With r²SCAN shifted to the HSE06 gap + spin-orbit coupling, we obtain for Ba2ThPoO6 [R-3] a long-wavelength refractive index of 2.19, a high-frequency relative permittivity of 4.81, a real refractive index (589 nm) of 2.30, a long-wavelength birefringence of 0.032, a double refraction for 589 nm light of 0.025 and an Abbe coefficient of 12.